Simulation summary

Q: What does PBEsol on rescaled r2SCAN geometries give for an isolated [110] nanowire with a diameter of 1.28 nm, made of aluminum in Fm3̄m, No. 225 (23 atoms per repeat, 300 K, current along the wire) (remark: not checked against measurements)?
A: The ballistic conductance for a Fermi level shift of -0.2 eV is 24.3 G₀, the ballistic conductance for a Fermi level shift of -0.1 eV is 23.7 G₀, the ballistic conductance for a Fermi level shift of +0.1 eV is 26.4 G₀ and the ballistic conductance for a Fermi level shift of +0.2 eV is 26.0 G₀.

Q: What does PBEsol on rescaled r2SCAN geometries give for an isolated [111] nanowire with a diameter of 0.92 nm, made of iridium in Fm3̄m, No. 225 (31 atoms per repeat, 300 K, current along the wire) (remark: not checked against measurements; a lower magnetic state may have been missed; functionals differ widely on its moments)?
A: The G_ball is 6.22 G₀, the ballistic conductance per unit cross-sectional area is 0.733 ×10¹⁵ S/m², the specific ballistic conductance (G/A) divided by its bulk value is 0.380, the conductivity normalised by its bulk value at the same constant τ is 0.0868 and the majority-spin fraction of the ballistic conductance is 60 %.